Computed values

crystal; symmetry; system; theory; remark; surface energy [J/m2]
ScTi2N2; Immm; (010) surface, 6.2 Å film; MACE-MPA-0 (machine-learned potential); -; 1.8
NaPbIrH6; F-43m; (110) surface, 10.4 Å film; hybrid DFT (HSE06); -; 0.2
Al2 Cu1 I1 Se3; Cm; (010) face, 3.9 Å thick film; hybrid DFT (HSE06); -; 0.3
Pt4 Ta1; I4/m; (100) face, 12.5 Å thick film; DFT (PBEsol); -; 2.6
YSc2N3; P4/nmm; (100) surface, 6.5 Å film; MS-PBEl; doubtful: it includes the strain energy of another functional's geometry; 2.2
CaZn2Al2; P4/nmm; (110) surface, 8.3 Å film; hybrid DFT (HSE06); doubtful: it includes the strain energy of another functional's geometry; 1.1
Pd3 Ta1; Pmmn; (001) face, 9.7 Å thick film; DFT (r2SCAN); -; 1.8
Cd1 Hg4 Te5; I-4m2; (100) face, 9.2 Å thick film; DFT (PBEsol); -; 0.2
Ba2 Ca1 O6 Ta1; C2/m; (010) face, 5.9 Å thick film; SevenNet-l3i5 (machine-learned potential); -; 0.9
Sc1 Se1 Zr1; P4/nmm; (101) face, 10.4 Å thick film; DFT (r2SCAN); -; 1.6
Be1 Cd1 O2; I-42d; (110) face, 6.5 Å thick film; r2SCAN+rVV10; doubtful: it includes the strain energy of another functional's geometry; 1.3
Hf6 In2 N1; P-3m1; (0001) face, 10.2 Å thick film; HISS; doubtful: it includes the strain energy of another functional's geometry; 1.9
Hg2 Se1 Te1; I-42d; (110) face, 6.7 Å thick film; WC; doubtful: it includes the strain energy of another functional's geometry; 0.3
Cd1 Hg1 Se5 Zn3; Imm2; (100) face, 8.2 Å thick film; DFT (PBEsol); -; 0.3
Ag2 Si1 Te3; Cmc2₁; (010) face, 7.6 Å thick film; PET-OMat-S (machine-learned potential); -; 0.1
Ga2 Ge1 Te1; I-42d; (110) face, 8.4 Å thick film; DFT (r2SCAN); -; 0.6
N2 O1 Zr2; C2/m; (010) face, 8.5 Å thick film; DFT (PBEsol); -; 1.2
Pb5SnS4Se2; P-3m1; (10-10) surface, 10.9 Å film; SOGGA; doubtful: it includes the strain energy of another functional's geometry; 0.4
Pt1 Ta5 W4; P4/mmm; (110) face, 9.1 Å thick film; DFT (PBEsol); -; 2.9
Al1 Ca1 Si1; I4₁md; (100) face, 8.4 Å thick film; DFT (r2SCAN); -; 1.0
iridium trioxide; R-3c; (11-20) face, 7.2 Å thick film; DFT (r2SCAN); -; 1.0
Cd3S2Se; P63mc; (10-10) surface, 3.6 Å film; DFT (r2SCAN); -; 0.3
Mn5 Nb4 Zr1; P4/mmm; (101) face, 11.9 Å thick film; PET-OMat-S (machine-learned potential); -; 2.5
Ba2 Se3; P-1; (010) face, 14.7 Å thick film; DFT (PBEsol); -; 0.5